## the reaction SiHCH3* → CH3* + SiH* on Si-terminated Mo3Si(110)
harmonic transition-state theory on rev-vdW-DF2 results
remark: this method missed its lab check on barriers
log10 of the forward rate constant in s⁻¹ at 200 °C: 0.8
log10 of the forward rate constant in s⁻¹ at 300 °C: 2.8
log10 of the forward rate constant in s⁻¹ at 400 °C: 4.2
log10 of the reverse rate coefficient in s⁻¹ per surface site at 300 °C, for unit coverages of the reacting species: 5.2

## baddeleyite-type hafnium oxide, hydrogen interstitial, chemical potentials referenced to the elemental phases
HSE06 results
remark: a lower state may be missing; not checked against measurements
energy of defect formation with the Fermi level at the gap centre: 0.20 eV
defect charge state q (E$_{F}$ at midgap): 1 e
formation energy E$_{f}$ of the defect with charge +1 for a Fermi level at the top of the valence band: -2.64 eV
formation energy E$_{f}$ of the defect with charge -1 for a Fermi level at the top of the valence band: 5.46 eV

## rutile polymorph of TiO$_{2}$, C2/c phase, (111) film at 50% of the coherency strain on WO$_{2}$, ideal rutile frame with a ≤ b
PBEsol results
remark: the same calculation in r2SCAN+rVV10 missed its lab check; r2SCAN+rVV10 missed a lab check of how strain shifts anatase's soft mode; undoped rutile TiO2 comes out much too soft
frequency of the a-polarised soft phonon: 106 cm⁻¹
soft-mode wavenumber along b: 106 cm⁻¹
wavenumber of the soft transverse optical phonon polarised along c: 59 cm⁻¹
fractional soft-mode contribution to ε$_{ion}$ along a: 0.21
fraction of the b-axis ionic permittivity due to the soft mode: 0.21
proportion of the ionic dielectric response along c arising from the soft phonon: 0.14

## Si(100)-(2×1):H with one H per dimer atom, reaction Si-H* + RuCp2 → Si-Ru(C5H5)* + CpH (RuCp2 = bis(cyclopentadienyl)ruthenium), supercell area of 1.18 nm²
optB88-vdW//r2SCAN+rVV10 results
remark: not checked against measurements
ΔE$_{rxn}$ (separated reactants → adsorbed products): 0.91 eV
ΔE$_{rxn}$ (separated reactants → separated products): 1.63 eV
product desorption energy: 0.72 eV

## InGaZnO$_{4}$ (amorphous, low density, 4.75 g/cm³), O atom (bonded to 1 Ga and 2 Zn; 3.26 Å from the defect) at an O vacancy holding one H (charge -1; as H on metal; the missing O was bonded to 1 In, 1 Ga and 1 Zn; nearest metals In at 2.0 Å, Zn at 2.0 Å, Ga at 2.0 Å, Ga at 3.0 Å and Zn at 3.7 Å)
HSE06 on r2SCAN geometries results
remark: such values missed their lab check; a learned potential made the glass; it may ionize in a larger cell; metals trap two of the electrons, and in HSE06 such forms are almost never as stable as charge +1
¹⁷O quadrupole coupling constant (C_Q): 5.77 MHz

## clean W(110) surface, Mo(CO)6 adsorbed on a full inhibitor layer of hexanethiol (bound by HexSH → C6H13S* + ½ H2; 6.1 per nm²), supercell area of 1.48 nm²
optB88-vdW//r2SCAN+rVV10 results
remark: not checked against measurements
energy of molecular adsorption, with negative values meaning bound: -0.34 eV

## amorphous SiO$_{2}$ with a surface OH density of 4.1 nm⁻², C atom (in a molecule with no bond to the surface; bonded to O and W; one of 6 alike) of intact adsorbed W(CO)6, θ = 0.69 nm⁻²
PBEsol ΔSCF on r2SCAN+rVV10 geometries results
remark: its lab check passed, but had no case like this; one small patch, and a learned potential made the glass; the surface is metastable, as it has a lower form
C 1s core-level binding energy (CLBE, from the surface's pre-adsorption vacuum level, aligned to one measured peak): 292.72 eV

## gas-phase reaction ZrBr(NMe2)3 → Zr(NMe2)3 + Br
ωB97M(2)//PBE0-D3(BJ) results
remark: not checked against measurements
bond dissociation enthalpy at 298 K: 467.9 kJ/mol

## NH$_{2}$NH* → NH$_{2}$* + NH* on Ir(211)
harmonic transition-state theory on RPBE//rev-vdW-DF2 results
log10 of the forward rate constant in s⁻¹ at 200 °C: 10.9
log10 of the forward rate constant in s⁻¹ at 300 °C: 11.5
log10 of the forward rate constant in s⁻¹ at 400 °C: 12.0
log10 of the reverse rate coefficient in s⁻¹ per surface site at 300 °C, for unit coverages of the reacting species: -7.1

## the reaction IrCl3* + Si* → IrCl2* + SiCl* on Si-terminated IrSi(011) (axes b < a < c)
harmonic transition-state theory on optB88-vdW//rev-vdW-DF2 results
remark: the same calculation in rev-vdW-DF2 missed its lab check on barriers; a bond is so stretched that an adsorbate may be little more than its pieces; the surface itself rearranges; a lower path, on which other bonds change too, may exist; the path may not begin at the reactant's pose
200 °C forward rate constant per site at unit coverages, log10(k/s⁻¹): 10.1
300 °C forward rate constant per site at unit coverages, log10(k/s⁻¹): 10.5
400 °C forward rate constant per site at unit coverages, log10(k/s⁻¹): 10.9

## Si$_{28}$B$_{6}$P$_{4}$O$_{75}$ glass (a borophosphosilicate with Si, B and P in the atomic proportions 14:3:2), reaction P=O + H2O → P(OH)-OH of one molecule with one P=O bond, reaction at one representative 1.45 Å bond, the attacked phosphorus lying 1.45, 1.56, 1.57 and 1.61 Å from its four bonded O atoms, the double-bonded oxygen joined to 1 P
r2SCAN+rVV10 results
remark: barely checked against measurements; the glass is a bond-switching model; probably about 0.2 eV too low, to judge by coupled cluster on molecules
E$_{TS}$ (vs. free gas + empty glass): 0.81 eV
barrier to reaction from the molecule's energetically most favourable state beside the bond: 1.51 eV

## amorphous oxide with a metal composition of In:Ga:Zn = 1:3:2, Ga atom (neighbours O at 1.88, 1.92, 1.93 and 1.96 Å; nearest metal Ga at 2.87 Å; 1.7 Å from the defect) at an O vacancy (charge +1; the missing O was bonded to 2 Ga and 1 Zn; nearest metals Ga at 1.7 Å, Ga at 1.7 Å, Zn at 2.6 Å, Ga at 3.3 Å and Zn at 3.5 Å)
r²SCAN results
remark: a learned potential made the glass; this form is never the stable one in HSE06
local s spin magnetization inside the PAW sphere: 0.017 electrons
p-projected spin density integrated over the atomic PAW sphere: 0.021 electrons
d-projected spin population within the atomic PAW sphere: 0.011 electrons

## a single Cu adatom at a B step (with a triangular microfacet), with Si in every second site of its edge, of Cu(111)
transition-state theory on r2SCAN+rVV10 results
remark: this method missed its lab check on barriers; the added element's arrangement is assumed; the prefactor is assumed, and may be tenfold off
rate constant k(25 °C) per path for descent of the step by the exchange mechanism: 1.5e+09 s⁻¹
rate constant k(100 °C) per path for descent of the step by the exchange mechanism: 6.6e+09 s⁻¹
rate constant k(250 °C) per path for descent of the step by the exchange mechanism: 3.5e+10 s⁻¹
rate constant k(400 °C) per path for descent of the step by the exchange mechanism: 8.8e+10 s⁻¹

## the reaction Rh(acac)(cod)* → Rh(cod)* + acac* on Rh(111) precovered with 5.7 NH per nm², 1.57 nm² cell, acac: acetylacetonate, cod: 1,5-cyclooctadiene
RPBE//rev-vdW-DF2 results
remark: the reactant is unbound in this method, so this means little
forward activation barrier from the adsorbed reactant: 2.78 eV

## wurtzite AlN with Sr on 8.33% of the cation sites and Si on 8.33% of the cation sites, stress-free, one quasi-random Al40Sr4Si4N48 cell
PBEsol results
remark: not checked against measurements
a-axis lattice constant: 3.162 Å
lattice parameter c: 5.081 Å

## As substituting for Si at the (112)[1$\bar{1}$0] Σ3 symmetric tilt grain boundary in fluorite-type CoSi$_{2}$, area per solute atom of 1.04 nm²
RPBE results
remark: not checked against measurements; the fracture surfaces are metastable
Rice-Wang embrittlement energy per solute atom, signed negative for embrittlers and positive for cohesion enhancers, solute not redistributed after cleavage: -0.93 eV